columbite titanium(IV) oxide, uniaxial ε_[001] = +1%, ε_⊥ = 0 by PET-MAD-S 1.6 (machine-learned potential) => energy relative to the unstrained cell 1.169 meV/atom, uniaxial stress, positive in tension 3.643 GPa
Cd5Sn (R32), -1% biaxial strain in the (0001) plane by PBEsol => density of states within about 0.2 eV of the Fermi level 0.399 states/eV per atom
BaPbZr₂O₆ (Pmm2, No. 25), under biaxial strain of +3% in the (001) plane, other dimensions fixed by PW91 => energy relative to the unstrained cell 25.80 meV/atom, mean in-plane stress, positive in tension 8.404 GPa
Ta4WMoC6 (P3m1) by PBE => density of states within about 0.4 eV of the Fermi level 0.397 states/eV per atom